First-principles data

1. amorphous SiO2 surface with 4.1 OH groups per square nanometer, reaction O-H* + SiH3Me → O-SiH2Me* + H2 (first ligand exchange), cell area 1.45 nm²: HSE06-D3(BJ)//r²SCAN+rVV10 with a CCSD(T) cluster correction (remark: r2SCAN+rVV10 missed its lab check on barriers; one patch of a glass that a learned potential made) E(TS) − E(adsorbed reactants) 1.86 eV, transition-state energy relative to the separated reactants 1.30 eV, backward activation energy from the adsorbed product complex 2.51 eV, effective barrier with desorption included (largest climb from any state to a later one along the reaction path) 1.86 eV